β-Ga2O3 (C2/m), Ti on Ga's site next to a vacancy of Ga, charge 0, spin 1, on the Ga site with 4 O at a mean 1.84 Å and the Ga site with 4 O at a mean 1.84 Å, about C2h symmetry, nucleus: O with 4 Ga at 1.88 to 2.10 Å, 2.74 Å from the atom with the most spin, mean of 4 alike
functional: r2SCAN on HSE06 geometries
remark: in a test radical the isotropic part was over 25% off the all-electron value
isotropic ¹⁷O hyperfine coupling a: -2.61 MHz
axial ¹⁷O hyperfine coupling b (A∥ = a + 2b): -2.94 MHz

hexagonal La2O3 (P-3m1, trigonal), V_O center, charge -2, spin 1, on the O site with 4 La at a mean 2.39 Å, about C3v symmetry, nucleus: O with 6 La at 2.64 to 2.84 Å, 5.19 Å from the atom with the most spin, mean of 3 alike
functional: DD-PBE0 on HSE06 geometries
isotropic ¹⁷O hyperfine coupling a: 2.18 MHz
axial ¹⁷O hyperfine coupling b (A∥ = a + 2b): 0.31 MHz
quadrupole coupling eQVzz/h of ¹⁷O: 0.65 MHz
net spin on the atom (in its Voronoi cell): -0.007 electrons

alpha-quartz SiO2 (P3221), C on Si's site next to a vacancy of O, charge +1, spin 1/2, about C1 symmetry, nucleus: O with 2 Si at 1.62 Å, 1.62 Å from the atom with the most spin, the lower in isotropic coupling's size of 2 such
functional: r2SCAN on HSE06 geometries
remark: this charge is never the stable one; in a test radical the isotropic part was over 25% off the all-electron value
isotropic ¹⁷O hyperfine coupling a: -91.3 MHz
axial ¹⁷O hyperfine coupling b (A∥ = a + 2b): -7.49 MHz

InGaZnO4 (P2/m, monoclinic), N_O center, Ga and Zn ordered in rows, charge 0, spin 1/2, on the O site with 2 Ga and 2 Zn at a mean 2.03 Å, about Cs symmetry, nucleus: O with 1 Ga at 1.95 Å and 3 In at 2.20 to 2.22 Å, 2.83 Å from the atom with the most spin, mean of 2 alike
functional: r2SCAN on HSE06 geometries
remark: in a test radical the isotropic part was over 25% off the all-electron value
isotropic ¹⁷O hyperfine coupling a: -6.76 MHz
axial ¹⁷O hyperfine coupling b (A∥ = a + 2b): -4.50 MHz